r²SCAN predicts that ordered Sr0.5Ca1.5ZnN2 in Amm2, orthorhombic has an a-axis lattice constant of 5.173 Å, a b-axis lattice constant of 5.181 Å, a unit cell dimension c of 12.61 Å, a density of 3.877 g cm⁻³, an average nearest-neighbor distance of 2.070 Å and a shortest Sr nearest-neighbour distance of 2.518 Å.
GGA-PBE predicts that MnZnTiO4 in Imma, orthorhombic (+1.5% [001] uniaxial strain) has an a-axis lattice constant of 5.979 Å, a b-axis lattice constant of 5.977 Å, a unit cell dimension c of 8.951 Å, a density of 4.821 g cm⁻³, an average nearest-neighbor distance of 2.015 Å and a shortest O nearest-neighbour distance of 1.998 Å.
GGA-PBE gives BaZrNi8Sn2 in Cmmm, orthorhombic (-0.75% [100] uniaxial strain) an a-axis lattice constant of 5.072 Å, a b-axis lattice constant of 8.978 Å, a unit cell dimension c of 8.338 Å, a density of 8.184 g cm⁻³, an average nearest-neighbor distance of 2.549 Å and a shortest Zr nearest-neighbour distance of 2.762 Å.
GGA-PBEsol gives 3C-SiC in F-43m an a-axis lattice constant of 4.364 Å, a density of 3.204 g cm⁻³, an average nearest-neighbor distance of 1.890 Å and a shortest Si nearest-neighbor distance of 1.890 Å. In experiments on it, a = 4.36 Å (β (cubic)) and the density is 3.21 g/cm³ (β, cubic, theoretical).